- La₆RhZn₂ (P6̄2m), neutral interstitial O atom, pure-element reservoirs, 27-atom supercell: DFT-PBEsol E_form -4.8 eV
- MnB2GeO6 (R-3), neutral O vacancy, 40-atom cell, from the pure elements: r²SCAN+rVV10 E_form 5.9 eV
- Al₄Ga₂InN₇ (R3m), neutral Al vacancy (site 3 of 4), pure-element reservoirs, 42-atom supercell: r²SCAN+D3(BJ)-ATM E_form 9.1 eV
- GaMgNiRu (F4̄3m), neutral Ni-on-Mg antisite defect, pure-element reservoirs, 32-atom supercell: DFT-PBEsol (remark: doubtful) E_form 0.3 eV
- MoSi₁₀Ta₂W₂ (Fmm2), neutral Si vacancy (next to 3 Mo, 5 Si, 1 Ta and 1 W), pure-element reservoirs, 45-atom supercell: DFT-HSE06 (remark: doubtful: it includes the strain energy of another functional's geometry) E_form 3.0 eV
- MgO₆PoSr₂ (C2/m), neutral Sr vacancy, pure-element reservoirs, 30-atom supercell: r²SCAN+D3(BJ)-ATM E_form 10.5 eV
- AlAs₇Ga₆ (Imm2), neutral Ga vacancy (site 3 of 3), pure-element reservoirs, 28-atom supercell: DFT-HSE06 (remark: doubtful: it includes the strain energy of another functional's geometry) E_form 4.3 eV
- IrSr₂Zn (R3m), neutral Ir vacancy, pure-element reservoirs, 28-atom supercell: SG4 (remark: doubtful: it includes the strain energy of another functional's geometry) E_form 0.5 eV
- AuNiPtZn₃Zr₃ (P3), neutral Au-on-Zn antisite defect, pure-element reservoirs, 27-atom supercell: PET-OMAD-S (machine-learned potential) E_form -0.1 eV
- Pd₃Te₄ (C2/m), neutral Te vacancy (4-fold site), palladium-rich, 28 atoms/cell: DFT-PBEsol E_form 0.7 eV
- Rh₅W (P6̄2m), neutral Rh vacancy (next to 9 Rh and 3 W), tungsten-rich, 36 atoms/cell: MACE-MPA-0 (machine-learned potential) E_form 1.6 eV
- Mg₄Sr₃Y (P4/mmm), neutral Y vacancy, pure-element reservoirs, 32-atom supercell: SevenNet-0 (machine-learned potential) E_form 0.9 eV
- MgPb₂S₂Se (P3̄m1), neutral Se-on-Pb antisite defect, pure-element reservoirs, 24-atom supercell: r²SCAN+rVV10 E_form 2.4 eV
- Ga₂Ir₂Ta₂Zr (R3̄m), neutral Ir-on-Ta antisite defect, pure-element reservoirs, 28-atom supercell: r²SCAN+SOC E_form 0.2 eV
- HfO₈Zr₃ (Pmm2), neutral O vacancy (site 2 of 6), pure-element reservoirs, 24-atom supercell: DFT-PBEsol E_form 6.0 eV
- AsBr₆Cs₂Na (Fm3̄m), neutral Na interstitial, pure-element reservoirs, 30-atom supercell: DFT-HSE06 (remark: doubtful: it includes the strain energy of another functional's geometry) E_form 0.1 eV
- MgBeZn2O4 (I-42m), neutral Be-on-Mg antisite, 40-atom cell, from the pure elements: DFT-HSE06 (remark: doubtful: it includes the strain energy of another functional's geometry) E_form 0.5 eV
- SSe₂ (P1), neutral Se-on-S antisite defect (site 1 of 2), sulfur-rich, 36 atoms/cell: rev-vdW-DF2 E_form 0.1 eV
- Pb8S4Se3Te (P-1), neutral Te-on-S antisite (site 1 of 2), 32-atom cell, from the pure elements: DFT (LDA) (remark: doubtful: it includes the strain energy of another functional's geometry) E_form 0.5 eV
- As₂Ge₃P (C2/m), neutral interstitial O atom, pure-element reservoirs, 36-atom supercell: optPBE-vdW (remark: doubtful: it includes the strain energy of another functional's geometry) E_form -1.9 eV
- Co₂Ni₆Pd (C2/m), neutral Co-on-Pd antisite defect, pure-element reservoirs, 36-atom supercell: MACE-MPA-0 (machine-learned potential) E_form -0.1 eV
- MgSeTeZn (R3m), neutral Te vacancy, pure-element reservoirs, 28-atom supercell: DFT-PBEsol E_form 2.3 eV
- Al₃BN₂P₂ (P4̄m2), neutral B vacancy, pure-element reservoirs, 64-atom supercell: r²SCAN+D3(BJ) E_form 2.7 eV
- Mg₂Sb₃Sr₂ (P1̄), neutral Sb vacancy (3-fold site), pure-element reservoirs, 28-atom supercell: DFT-PBEsol E_form 2.7 eV
- Al₃CoSc₃Sn₂ (P31m), neutral interstitial C atom, pure-element reservoirs, 27-atom supercell: DFT-HSE06 (remark: doubtful: it includes the strain energy of another functional's geometry) E_form 0.8 eV
- Fe₅Hf (F4̄3m), neutral interstitial C atom, iron-rich, 24 atoms/cell: N12 (remark: doubtful: it includes the strain energy of another functional's geometry) E_form 0.5 eV
- Au₂Ga₂Sr (P4/nmm), neutral Ga vacancy (5-fold site), pure-element reservoirs, 30-atom supercell: BEEF-vdW (remark: doubtful: it includes the strain energy of another functional's geometry) E_form 0.6 eV
- CaNa₂O₄Zn₂ (C2/m), neutral Zn interstitial, pure-element reservoirs, 27-atom supercell: DFT-PBEsol E_form 1.8 eV
- As₃La₈NP₃ (R3̄m), neutral La vacancy (6-fold site), pure-element reservoirs, 30-atom supercell: r²SCAN+SOC (remark: doubtful: it includes the strain energy of another functional's geometry) E_form 5.5 eV
- O₉Sr₃TaTi₂ (P3̄m1), neutral Ta-on-Sr antisite defect (site 1 of 2), pure-element reservoirs, 45-atom supercell: DFT-HSE06 (remark: doubtful: it includes the strain energy of another functional's geometry) E_form 6.2 eV
- Pb₈SSe₇ (Pmmm), neutral S-on-Se antisite defect (site 2 of 4), pure-element reservoirs, 32-atom supercell: DFT-PBEsol E_form 0.0 eV
- Ce₂Co₅Fe₁₂ (R3̄m), neutral Fe vacancy (9-fold site), pure-element reservoirs, 38-atom supercell: DFT-PBEsol (remark: doubtful) E_form 1.8 eV